First-principles data

| Compound | Symmetry | Case | Functional | Shortest B-Ta distance [Å] | Shortest B-N distance [Å] |
|---|---|---|---|---|---|
| Ta2N | P-31m | interstitial B, another low site, B takes a site of N and pushes that atom out, B next to 6 Ta and 1 N, host N displaced off the lattice sites, 0.13 Å from the nearest ideal N site | r²SCAN | 2.16 | 2.62 |